DFT results

At the PBE0-D3(BJ)/SMD//B3LYP-D4 level, the wet chemical oxidation of the Ga-As bond in GaAs (cluster model Ga(OH)2(H2O)-AsH2) by aqueous H2O2 (reactants plus 4 explicit H2O, etchant conc. 1 M, multistep oxidative route) (remark: this method missed its lab check; includes the metal's uptake of water; the metal may hold too few waters) shows a free energy of the product complex with respect to the isolated reactants at 25 °C of -314.6 kJ mol⁻¹.

According to LC-ωPBE-D3(BJ)/SMD//B3LYP-D4, the Ta–O bond-breaking reaction of TaO(OH)2-OTaO(OH)2 (Ta2O5 cluster model) in water with NH2OH as the O-nucleophile (3 additional explicit water molecules, 1 M etchant, pathway in which the metal first binds the incoming group) (remark: this method missed its lab check; includes the metal's uptake of water; the metal may hold too few waters; forms with a further bridge, which can be much lower, were left out) has a free energy of the product complex with respect to the isolated reactants at 25 °C of -33.3 kJ mol⁻¹.

At the r2SCAN-D4/SMD//B3LYP-D4 level, HF2⁻-induced splitting of Si(OSiH3)3-OH (SiO2 model cluster) at its Si–O bond under aqueous conditions (3 additional explicit water molecules, 1 M etchant, associative mechanism) (remark: this method missed its lab check) shows a free energy of the product complex with respect to the isolated reactants at 25 °C of -4.9 kJ mol⁻¹.

At the ωB97M-V/SMD//B3LYP-D4 level, the aqueous cleavage of the Ge-Ge bond of GeH(OH)2-GeH3 (a cluster model of germanium) by HF2⁻ (3 further explicit waters, etchant at 1 mol/L, associative path) (remark: this method missed its lab check) shows a free energy of the product complex with respect to the isolated reactants at 25 °C of -16.1 kJ mol⁻¹.

According to LC-ωPBE-D3(BJ)/SMD//B3LYP-D4, the aqueous cleavage of the Si-Si bond of Si(SiH3)(PH2)(OH)-SiH3 (a cluster model of silicon with phosphorus) by F⁻ (3 additional explicit water molecules, 1 M etchant, associative mechanism) (remark: this method missed its lab check) has a free energy of the product complex with respect to the isolated reactants at 25 °C of -43.6 kJ mol⁻¹.

At the LC-ωPBE-D3(BJ)/SMD//B3LYP-D4 level, the aqueous cleavage of the Hf-O bond of Hf(OH)3-OY(OH)2(H2O) (a cluster model of doped or mixed HfO2) by HF with H3O⁺ (3 more waters included explicitly, 1 mol dm⁻³ etchant with its components already associated, metal first takes up the new ligand) (remark: this method missed its lab check; includes the metal's uptake of water; the metal may hold too few waters; forms with a further bridge, which can be much lower, were left out) shows a free energy of the product complex with respect to the isolated reactants at 25 °C of -191.3 kJ mol⁻¹.

According to LC-ωPBE-D3(BJ)/SMD//B3LYP-D4, F⁻ attack on a Si(NH2)3-NHSi(CH3)3 cluster representing SiCN with Si–N bond rupture in aqueous medium (3 additional explicit water molecules, 1 M etchant, associative mechanism) (remark: this method missed its lab check) has a free energy of the product complex with respect to the isolated reactants at 25 °C of 23.4 kJ mol⁻¹.

At the r2SCAN-D4/SMD//B3LYP-D4 level, the rupture of the Si–F bond on acid (H3O⁺) hydrolysis of Si(OH)F2-F in water (3 additional explicit water molecules, 1 M etchant, associative mechanism) (remark: this method missed its lab check; probably too high, as the hydronium must stay beside the bond) shows a free energy of the product complex with respect to the isolated reactants at 25 °C of 53.4 kJ mol⁻¹.

At the r2SCAN-D4/SMD//B3LYP-D4 level, the aqueous cleavage of the Si-Ge bond of Si(OH)3-GeH3 (a cluster model of SiGe) by F⁻ (3 further explicit waters, etchant at 1 mol/L, associative path) (remark: this method missed its lab check) shows a free energy of the product complex with respect to the isolated reactants at 25 °C of -70.1 kJ mol⁻¹.

According to ωB97M-V/SMD//B3LYP-D4, the aqueous cleavage of the In-P bond of In(OH)2(H2O)-PH2 (a cluster model of InP) by HCl (3 further explicit waters, etchant at 1 mol/L, its parts already together, a path on which the metal first binds the new group) (remark: this method missed its lab check; includes the metal's uptake of water; the metal may hold too few waters) has a free energy of the product complex with respect to the isolated reactants at 25 °C of -45.4 kJ mol⁻¹.

According to PBE0-D3(BJ)/SMD//B3LYP-D4, Al–O bond cleavage in Al(OH)F(H2O)-OAl(OH)2(H2O) (a cluster model of Al2O3) by H2O2 in aqueous solution with the reagent's O–O bond left intact (3 additional explicit water molecules, 1 M etchant, pathway in which the metal first binds the incoming group) (remark: this method missed its lab check; includes the metal's uptake of water; the metal may hold too few waters; forms with a further bridge, which can be much lower, were left out) has a free energy of the product complex with respect to the isolated reactants at 25 °C of 7.2 kJ mol⁻¹.

At the ωB97M-V/SMD//B3LYP-D4 level, the aqueous cleavage of the In-P bond of InCl2(H2O)-PH2 (a cluster model of InP) by HCl (3 further explicit waters, etchant at 1 mol/L, its parts already together, a path on which the metal first binds the new group) (remark: this method missed its lab check; includes the metal's uptake of water; the metal may hold too few waters) shows a free energy of the product complex with respect to the isolated reactants at 25 °C of -36.7 kJ mol⁻¹.